First-principles data

Q: What does PBE+D3(BJ) give for Ti2Cl3I2Br (space group Pm)?
A: The average bond length from I to its 2 closest atoms is 2.789 Å and the average bond length from Br to its 2 closest atoms is 2.552 Å.